First-principles data

formula  space group  system  functional  result
AgCu2Sn  F-43m  -  optB88-vdW  formation energy 0.2 eV/atom
Ga2NP  R3m  -  LDA  density of states within about 0.2 eV of the Fermi level 0.082 states/eV per atom
Cd5HgS3Se3  Cm  +2% biaxial strain in the (001) plane  PBE  energy relative to the unstrained cell 4.232 meV/atom; mean in-plane stress, positive in tension 1.174 GPa
C8Hf5Nb3  P4/mmm  -0.75% biaxial strain in the (100) plane  PBEsol  density of states within about 0.4 eV of the Fermi level 0.246 states/eV per atom; energy relative to the unstrained cell 2.602 meV/atom; mean in-plane stress, positive in tension -4.630 GPa